According to DFT-r2SCAN, VCo5 (space group Cmmm, No. 65) has an elastic stiffness C44 of 162 GPa, an elastic stiffness C55 of 164 GPa and an elastic stiffness C66 of 163 GPa.
At the DFT-r2SCAN level, Zr3Rh3Zn2 (space group P63/mcm, No. 193) shows a reflectance at 450 nm of 59 %, a reflectance at 550 nm of 57 %, a reflectance at 633 nm of 58 % and a reflectance at 650 nm of 58 %.